Computed values

At the r2SCAN level, In<sub>2</sub>Ga<sub>2</sub>AsSb<sub>3</sub> [R-3m] (-1.5% uniaxial strain along [0001]) shows a mean transverse strain of 0.591 %.
At the PBEsol level, GaAl5P6 [P31m] (+0.5% uniaxial strain along [11-20]) shows a mean transverse strain of -0.127 %.